## monoclinic Rb2YBiS4 (space group P2/m, No. 10)
r2SCAN+rVV10 results
calculated band gap: 2.39 eV

## Ca2Au4Al3 (space group Cmce)
r2SCAN meta-GGA results
DOS(E_F) (with SOC): 0.37 per eV per atom